With r2SCAN meta-GGA, we obtain for Ga$_{3}$InPt$_{4}$Sr$_{2}$ (P$\bar{4}$m2, #115) an ε′(633 nm) of -9.0 and an imaginary relative permittivity (2nk) at 633 nm of 13. Calculations on Al$_{5}$CuRhLa (Imm2, #44) with r2SCAN meta-GGA yield a Drude plasma energy ħΩ_p of 4.59 eV, a r.m.s. Fermi speed of 6.78 ×10⁵ m/s, a ρλ of 16.6 ×10⁻¹⁶ Ω m², a min. plasma freq. of 4.13 eV, an ω$_{p}$,max of 4.98 eV and a product of bulk resistivity and mean free path (ρ$_{0λ}$) along the optimal axis of 13.2 ×10⁻¹⁶ Ω m². Calculations on C$_{9}$H$_{13}$NO$_{6}$S (P2$_{1}$, #4) with r2SCAN+rVV10 yield a bulk modulus B$_{0}$ of 22 GPa. With r2SCAN meta-GGA, we obtain for TiNbZnSn (Pmmm) an ε′(633 nm) of 0.79 and an imaginary relative permittivity (2nk) at 633 nm of 17. With r2SCAN meta-GGA, we obtain for WBi$_{2}$O$_{6}$ (C2/m, #12) a mean Bader atomic volume of bismuth of 17.8 Å^3, a mean Bader atomic volume of tungsten of 8.9 Å^3 and a mean Bader atomic volume of oxygen of 13.3 Å^3. Calculations on Ho$_{2}$CaS$_{4}$ (Pnma, #62) with r2SCAN meta-GGA yield a V/N of 23.4 Å³ per atom. Calculations on MnLa$_{2}$O$_{5}$ (P2$_{1}$/c, #14) with r2SCAN+U yield a computed electronic band gap of 1.75 eV. With r2SCAN meta-GGA, we obtain for Pu3SnC (Pm-3m) a magnitude of the spin contribution to the plutonium magnetic moment in the presence of SOC of 4.30 μB, a magnitude of the spin contribution to the tin magnetic moment in the presence of SOC of 0.26 μB, a magnitude of the spin contribution to the carbon magnetic moment in the presence of SOC of 0.43 μB and a total spin magnetization with SOC of 15.44 μB per formula unit. Calculations on Hf$_{2}$TeS$_{6}$ (C2/m, #12) with r2SCAN+rVV10 yield a C$_{46}$ of 23.7 GPa. Calculations on Au$_{2}$AgPS$_{4}$ (I222, #23) with r2SCAN+rVV10 yield an in-plane electron effective mass of 0.55 m₀, a m*$_{DOS}$ (electrons) of 1.1 m₀, an effective DOS N$_{c}$ (T = 300 K) of 3e+19 cm⁻³, a splitting between the lowest and second-lowest conduction bands of 0.84 eV, a m$_{h}$ of 0.48 m₀ and an effective mass of holes within the layers of 0.43 m₀. With HSE06 hybrid DFT, we obtain for Mn$_{2}$Ba$_{4}$O$_{7}$ (Cmce, #64) a computed smallest direct gap of 3.20 eV. Calculations on AuLa$_{6}$S$_{5}$ (C2/m, #12) with r2SCAN+rVV10 yield a formation energy from the elements of -2.17 eV/atom. Calculations on ZnScInO4 (Imma) with r2SCAN meta-GGA yield a Zn–O nearest-neighbor distance of 2.01 Å, a Sc–O nearest-neighbor distance of 2.12 Å and an In–O nearest-neighbor distance of 2.17 Å. With r2SCAN meta-GGA, we obtain for La$_{5}$O$_{10}$Te$_{2}$I$_{3}$ (C2/m, #12) a V/N of 21.1 Å³ per atom. Calculations on Ni$_{7}$TaAs$_{2}$ (I4/mmm, #139) with r2SCAN meta-GGA yield a total spin magnetization with SOC of 0.75 μB per formula unit. Calculations on BaPd5Si2 (Immm) with r2SCAN meta-GGA yield an ε$_{2}$^inter(3 eV) of 10 and an ε$_{2}$^inter(5 eV) of 4.6. With r2SCAN meta-GGA, we obtain for RhAlF$_{6}$ (R$\bar{3}$, #148) a bandgap pressure coefficient α$_{P}$ of 51.4 meV/GPa, a computed bandgap volume deformation potential α$_{V}$ of -2.64 eV, a computed hydrostatic deformation potential of the lowest direct gap (dE/d ln V) of -2.64 eV and a bulk modulus (K) of 51.3 GPa. Calculations on RuSe$_{3}$O$_{9}$ (Cc, #9) with r2SCAN meta-GGA yield a bandgap pressure coefficient α$_{P}$ of 1.5 meV/GPa, a computed bandgap volume deformation potential α$_{V}$ of -0.05 eV, a computed hydrostatic deformation potential of the lowest direct gap (dE/d ln V) of -0.06 eV, a logarithmic volume derivative of the magnetic moment of 0.06 and a bulk modulus (K) of 35.6 GPa. Calculations on CuMg30NbO32 (P4/mmm) with r2SCAN shifted to the HSE06 gap yield a static refractive index n(0) of 1.74, a high-frequency relative permittivity of 3.02, a refractive index at a wavelength of 589 nm of 1.76, a Δn(λ → ∞) of 0.034, a Δn at 589 nm of 0.045 and a direct absorption edge (α = 1 μm⁻¹) of 3.93 eV. With r2SCAN meta-GGA, we obtain for In$_{2}$MgBa$_{4}$ (R$\bar{3}$m, #166) an intensity reflection coefficient at 450 nm of 51 %, an intensity reflection coefficient at 550 nm of 52 %, an intensity reflection coefficient at 633 nm of 46 % and an intensity reflection coefficient at 650 nm of 44 %. Calculations on In$_{3}$MnHf$_{4}$ (P4/mmm, #123) with r2SCAN meta-GGA yield a net magnetization of 0.27 μB per atom. With r2SCAN+U+rVV10, we obtain for MnSr$_{2}$Br$_{6}$ (P2$_{1}$/c, #14) a hull distance of 0.0 meV/atom and a mass density of 4.44 g/cc. With r2SCAN+rVV10, we obtain for UY$_{2}$Tl$_{2}$Te$_{6}$ (C2/m, #12) a net magnetization of 0.00 μB per atom. Calculations on Na$_{2}$HPO$_{4}$ (P2$_{1}$, #4) with r2SCAN meta-GGA yield a computed electronic band gap of 5.65 eV.